DFT results

At the optB88-vdW//r²SCAN+rVV10 level, Mo(CO)6 adsorbed on a full inhibitor layer of 1,3-dimethylimidazol-2-ylidene (bound by IMe → C5H7N2* + ½ H2; 2.6 per nm²) on clean Mo(110) surface (cell footprint 1.54 nm²) (remark: not checked against measurements; the adsorbed precursor has a lower state, perhaps behind a barrier) shows an energy change on adsorption of the intact molecule (negative if bound) of -0.68 eV.
According to r²SCAN ΔSCF on HSE06 geometries, the mean line of the regular Ge atoms inside the Si0.5Ge0.5 in a stack of SiO2 on Si0.5Ge0.5(001) strained to Si (remark: one small model of the interface; the alloy is an ordered stand-in) has a Ge 2p binding energy relative to gas-phase GeH<sub>4</sub> (solid referenced to the Si<sub>0.5</sub>Ge<sub>0.5</sub> valence band maximum, gas to the vacuum level) of -7.59 eV.
According to harmonic transition-state theory on optB88-vdW//rev-vdW-DF2, H<sub>2</sub>* + Cl* → HCl* + H* on the aluminum-terminated (100) surface of RuAl (remark: the same calculation in rev-vdW-DF2 missed its lab check on barriers; probably too high; only an estimate, as no saddle converged) has a log10 of the forward rate constant in site⁻¹ s⁻¹ at 200 °C and unit coverages of -5.4, a log10 of the forward rate constant in site⁻¹ s⁻¹ at 300 °C and unit coverages of -2.5 and a log10 of the forward rate constant in site⁻¹ s⁻¹ at 400 °C and unit coverages of -0.5.
At the PBEsol on HSE06 geometries level, the C–vacancy complex (C<sub>O</sub>–V<sub>O</sub>) in monoclinic ZrO<sub>2</sub> (No. 14) (charge +1, spin 1/2, on the O site with 4 Zr at a mean 2.21 Å and the O site with 3 Zr at a mean 2.09 Å, about C1 symmetry, nucleus: Zr with 6 O at 2.06 to 2.32 Å and 1 C at 2.39 Å, 2.39 Å from the atom with the most spin) (remark: this charge is never the stable one; the sign means little, as η is near 1) shows a quadrupolar coupling constant of ⁹¹Zr of 26.4 MHz.
According to rev-vdW-DF2, atomic Rh adsorbed on Rh(111) precovered with 7.9 CO per nm² (1.01 nm² of surface per periodic cell) has a net Bader charge of the adsorbate of 0.56 e, an adsorption-induced work function change of -0.75 eV and a highest harmonic wavenumber of the adsorbate of 182 cm-1.
According to ωB97M-V/C-PCM//B3LYP-D4, the wet-etch step in which aqueous HF<sub>2</sub>⁻ breaks the Ge-Si bond of the SiGe cluster model GeH<sub>2</sub>(OH)-SiH<sub>3</sub> (3 extra explicit H2O, [etchant] = 1 M, direct route, no adduct) (remark: this method missed its lab check) has a relative Gibbs energy of the pre-reactive complex (25 °C, separated reactants as zero) of 23.2 kJ/mol, a Gibbs free energy change from the isolated reactants to the first transition state, where the germanium–fluorine bond forms and the germanium–silicon bond breaks, at 25 °C of 144.5 kJ/mol, a ΔG of the intermediate vs. separated reactants (bond broken, new group bound to the center, 25 °C) of 141.2 kJ/mol, a ΔG(TS2, 2 H transfers) vs. separated reactants at 25 °C of 144.6 kJ/mol and a Gibbs free energy of the product complex relative to the separated reactants at 25 °C of -15.5 kJ/mol.
At the PBE0-D3(BJ)//ωB97X-D3(BJ) level, the reactant complex of the gas-phase oxidative addition Ir(C2H4)Cp + CH3CH2I → Ir(C2H4)(C2H5)CpI (calculated as a singlet) (remark: not checked against measurements) shows an enthalpy change from the free reactants at 298 K of -108.6 kJ/mol.
At the HISS level, interstitial H near the interface of HfO<sub>2</sub>/SiO<sub>2</sub> on Si(110) (2.7 Å into the amorphous SiO2 from interface 4, the lower (110) face of Si against SiO2, bonded to 1 O at charge +1, bonded to 1 H at charge -1) (remark: one site in one model; the defect moves or rebonds away from this site; its depth differs with its charge; the same calculation in HSE06 missed its lab check) shows an effective electron correlation energy, U_eff, of the defect in charge state 0 of 0.07 eV.
At the ωB97X-D3(BJ) level, gaseous BCl2(OEt)⁻ (doublet, anion of: dichloro(ethoxy)borane) (remark: the ion is at best metastable) shows an E<sub>ZPE</sub> of 2.065 eV.
At the LAK on r²SCAN geometries level, an O atom (bonded to 3 Zn; 2.99 Å from the defect) at interstitial H (charge +1; as a hydroxyl; nearest metals Zn at 2.2 Å, Zn at 2.4 Å, Zn at 2.4 Å, Ga at 2.6 Å and Zn at 2.8 Å) in amorphous InGaZnO_x (In/Ga/Zn molar ratio 1/3/6) (remark: such values missed their lab check; a learned potential made the glass; includes a lasting rearrangement of the glass; the sign means little, as η is near 1) shows a C_Q(¹⁷O) of -2.71 MHz.
At the LAK on r²SCAN geometries level, an O atom (bonded to 1 In, 1 Ga and 1 Zn; 3.01 Å from the defect) at an O vacancy holding one H (charge +1; as H on metal; the missing O was bonded to 2 In and 2 Zn; nearest metals Zn at 1.8 Å, Zn at 1.9 Å, In at 2.2 Å, In at 2.6 Å and Ga at 3.4 Å) in amorphous In-Ga-Zn oxide (In:Ga:Zn = 2:1:2) (remark: such values missed their lab check; a learned potential made the glass) shows a C_Q(¹⁷O) of 4.36 MHz.
At the r²SCAN + T-matrix and Boltzmann transport level, N at an interstitial site in cubic C (No. 227) (charge state -1, free-carrier scattering neglected, defect concentration 1 × 10²⁰ cm⁻³) (remark: this method missed its lab check on dopants that give free carriers) shows an average rate of phonon scattering by defects at 4 THz of 0.16 ns⁻¹, an average rate of phonon scattering by defects at 6 THz of 1.0 ns⁻¹, an average rate of phonon scattering by defects at 8 THz of 4.7 ns⁻¹, an average rate of phonon scattering by defects at 12 THz of 94 ns⁻¹, an average rate of phonon scattering by defects at 16 THz of 110 ns⁻¹ and an average rate of phonon scattering by defects at 24 THz of 93 ns⁻¹.
At the transition-state theory on rev-vdW-DF2//r²SCAN+rVV10 level, the reaction [C4H7O2]* + Ru(EtCp)2 → EtCp* + [C4H7O2]Ru(EtCp) (Ru(EtCp)2 = bis(ethylcyclopentadienyl)ruthenium) at a full inhibitor layer of butanoic acid (bound by nPrCOOH + NH2* → C4H7O2* + NH3; 4.3 per nm²), less one molecule per cell, on amorphous Si<sub>3</sub>N<sub>4</sub> surface with 4.3 NH<sub>2</sub> nm⁻² and 4.3 NH nm⁻² (10 Pa gas pressure, 1.16 nm² cell) (remark: not checked against measurements; from a constrained structure, not a true saddle; its edge-sharing tetrahedra may be unusually reactive; one patch of a glass that a learned potential made; the slab has a lower form; with estimated vibrations) shows a lg(k/s⁻¹) for the reaction starting from the adsorbed state, 250 °C of -37.2.
According to r²SCAN ΔSCF on r²SCAN+rVV10 geometries, a Ga atom (in CH3Ga; bonded to C, and to 2 N and Al of the surface) of reacted GaMe3 (split into CH3Ga (on Al and N) and 2 × CH3 (on Al)) on AlN(10-10) (clean surface) (adsorbed at an areal density of 1.08/nm²) (remark: not checked against measurements; other products may be lower) has a ΔBE(Ga 2p3/2) relative to Ga bonded to 3 C in GaMe3(g) of -0.18 eV, an initial-state part of the Ga 2p3/2 shift (relative to Ga bonded to 3 C in gaseous GaMe3) of 1.30 eV and a final-state (screening) part of the Ga 2p3/2 shift (relative to Ga bonded to 3 C in gaseous GaMe3) of -1.48 eV.
At the DD-r²SCAN level, H at an interstitial site in zircon-type HfSiO<sub>4</sub> (total magnetization (μB): 1 for q = 0, 0 for q = -1) (remark: one charge is never the lowest (negative U)) shows an acceptor ionization energy (-1/0) of 4.26 eV and a (-1/0) CTL below the CBM of 4.33 eV.
According to rev-vdW-DF2, SiH<sub>3</sub>CH<sub>3</sub>(ads) → CH<sub>3</sub>(ads) + SiH<sub>3</sub>(ads) on Cu(111) (remark: this method missed its lab check; a lower path, on which other bonds change too, may exist) has an energy barrier for the surface reaction from the adsorbed initial state of 1.63 eV and a transition-state energy referenced to the vapor-phase reactant of 1.24 eV.
At the HSE06 on r²SCAN geometries level, an In atom (bonded to 6 O; 3.82 Å from the defect) at interstitial H (charge -1; as a hydroxyl; nearest metals Zn at 2.5 Å, In at 2.6 Å, In at 2.7 Å, In at 3.4 Å and In at 3.6 Å) in amorphous InGaZnO_x (In/Ga/Zn molar ratio 10/1/1) (remark: such values missed their lab check, which had only other elements; a learned potential made the glass; it may ionize in a larger cell; metals trap two of the electrons, and in HSE06 such forms are almost never as stable as charge +1; includes a lasting rearrangement of the glass) shows a ¹¹⁵In NQCC (C_Q) of 217 MHz.
At the HSE06 on r²SCAN geometries level, an O atom (bonded to 2 Ga and 2 Zn; to 2 Ga and 1 Zn without the defect; 3.83 Å from the defect) at interstitial H (charge -1; as H on metal; nearest metals Ga at 1.6 Å, Zn at 2.0 Å, Ga at 2.6 Å, Ga at 2.9 Å and Ga at 3.0 Å) in amorphous InGaZnO_x (In/Ga/Zn molar ratio 1/3/2) (remark: such values missed their lab check; a learned potential made the glass; usually not the lowest form at this charge; the sign means little, as η is near 1) shows a C_Q(¹⁷O) of -3.77 MHz.
According to rev-vdW-DF2//r²SCAN+rVV10, the reaction C2H3O2* → CH3* + CO2 at a full inhibitor layer of acetic acid (bound by AcOH → C2H3O2* + ½ H2; 7.4 per nm²) on clean W(110) surface (cell footprint 1.48 nm²) (remark: r2SCAN+rVV10 missed its lab check on layers' densities and losses) has an energy of reaction to the adsorbed products of 2.96 eV, an energy change of reaction, with the gaseous product released from the surface of 2.69 eV and a desorption energy of the gaseous by-product of -0.28 eV.
At the DD-r²SCAN level, the F–H complex (F<sub>O</sub>–H<sub>i</sub>) in monoclinic HfO<sub>2</sub> (O site, CN = 3 (Hf), d<sub>avg</sub> = 2.08 Å, M = 0 μB (q = 0), 1 μB (q = -1)) (remark: one charge is never the lowest (negative U); the host also self-traps holes; such values missed their lab check) shows a FWHM at 0 K of the luminescence from hole capture by a centre of charge -1 of 0.55 eV.
At the transition-state theory on PBE0-D3(BJ) level, the gas-phase reaction La(iPr-amd)3 + H2O → La(OH)(iPr-amd)2 + HiPr-amd (iPr-amd: N,N'-diisopropylacetamidinato) (remark: not checked against measurements; the saddle lies below the separated products; the reactants first form a complex; the barrier from the reactants' complex may be much higher) shows a log10 of the pseudo-first-order rate constant in s⁻¹ at 100 Pa of co-reactant and 300 °C of 6.9 and a log10 of the pseudo-first-order rate constant in s⁻¹ at 100 Pa of co-reactant and 400 °C of 6.1.
At the r²SCAN+rVV10 level, Sc-Ta co-doped m-HfO<sub>2</sub> (P21/c), 12.5 cat% Sc and 12.5 cat% Ta (fully relaxed, single Hf<sub>24</sub>Sc<sub>4</sub>Ta<sub>4</sub>O<sub>64</sub> SQS) shows an effective coordination number of oxygen of 3.4 and a mean bond length at O sites of 2.113 Å.
At the CCSD(T)//ωB97X-D3(BJ) level, gas-phase negative ion formation via e⁻ + BClBr<sub>2</sub> → BBr<sub>2</sub>⁻ + Cl (remark: not checked against measurements) shows a thermochemical threshold at 0 K of 3.27 eV.
According to ωB97M-V/C-PCM//B3LYP-D4, the aqueous reaction H3PO4 + S(GeH3)(GeH2OH) → P(O)(OH)2(OGeH2OH) + SH(GeH3) (undissociated molecules at 1 mol/L in pure water, no explicit solvent) (remark: checked against only a few measurements) has a free energy of reaction ΔG<sub>r</sub> (T = 25 °C) of 3.2 kJ/mol.
At the LAK on r²SCAN geometries level, an O atom (bonded to 3 Ga; 2.66 Å from the defect) at an O vacancy holding two H (charge 0; as two H on metals; the missing O was bonded to 3 Ga; nearest metals Ga at 1.7 Å, Ga at 1.9 Å, Ga at 2.1 Å, Ga at 2.9 Å and Ga at 3.2 Å) in amorphous Ga2O3 (remark: such values missed their lab check; a learned potential made the glass) shows a C_Q(¹⁷O) of 3.71 MHz.
At the CCSD(T)//PBE0-D3(BJ) level, the gas-phase reaction GeCl3(NHiPr) → GeCl3 + NHiPr (remark: not checked against measurements) shows a bond dissociation enthalpy at 298 K of 342.3 kJ/mol.
At the a collision-limit estimate on ωB97M-V//PBE0-D3(BJ) level, the gas-phase reaction MgCp(tBu) → MgCp + tBu (remark: not checked against measurements) shows an upper-bound log10 k(p→∞) at 200 °C, with k in s⁻¹ of -5.2, an upper-bound log10 k(p→∞) at 300 °C, with k in s⁻¹ of -1.0 and an upper-bound log10 k(p→∞) at 400 °C, with k in s⁻¹ of 1.9.
At the r²SCAN+rVV10 level, In-substituted Al<sub>0.83</sub>Sc<sub>0.17</sub>N in the layered hexagonal phase, kept flat, with In at 8.33% cation-site occupancy (fully relaxed, single Al<sub>36</sub>Sc<sub>8</sub>In<sub>4</sub>N<sub>48</sub> SQS) shows an average Bader charge of Al of 2.51 e, an average Bader charge of In of 1.63 e, an average Bader charge of Sc of 1.89 e and an average Bader charge of N of -2.34 e.
According to transition-state theory on r²SCAN+rVV10 (no better than guessing on published processes), the initial uptake of MoCl5 after the inhibitor (dimethylamino)trimethylsilane (100 Pa; a full layer wherever it stays) on bare Mo(110) versus bare amorphous Al2O3 (under 10 Pa of precursor) (remark: this method missed its lab check on sticking probabilities; first steps on ideal surfaces, not a film's selectivity; one patch of a glass that a learned potential made; this approach missed its lab check on selectivity; uptake on Mo(110) may be too high) has a log10 of the uptake rate on Mo(110) over that on bare Al2O3 (550 °C) of 0.0.
According to RPBE-D3(0) on r²SCAN+rVV10 geometries, one H<sub>2</sub>O molecule on unsupported monolayer h-BN containing a four-vacancy cluster (one N site and its three first neighbors) with substitutional O at its 6 edge sites (remark: r2SCAN+rVV10 missed its lab check on the few such cases measured; partly strain, at r2SCAN+rVV10's lattice constant) has an energy at the top of the permeation barrier, measured from the gas-phase level of 0.72 eV and an activation energy for permeation from the physisorbed state of 1.10 eV.
At the harmonic transition-state theory on RPBE//rev-vdW-DF2 level, conversion of surface-bound cyclo[CCHCHCHCHCH] to cyclo[CCCHCHCHCH] by O adatoms, with OH* as co-product, on Ir(111) shows a log10 of the forward rate constant in site⁻¹ s⁻¹ at 200 °C and unit coverages of -2.4, a log10 of the forward rate constant in site⁻¹ s⁻¹ at 300 °C and unit coverages of 0.4, a log10 of the forward rate constant in site⁻¹ s⁻¹ at 400 °C and unit coverages of 2.4 and a log10 of the reverse rate constant in s⁻¹ at 300 °C, per site at unit coverages of -1.6.
At the r²SCAN+rVV10//rev-vdW-DF2 level, CH<sub>3</sub>NH<sub>2</sub>(ads) → CH<sub>3</sub>(ads) + NH<sub>2</sub>(ads) on Ru(0001) (remark: not checked against measurements) shows an energy of reaction with all species adsorbed separately of -0.56 eV.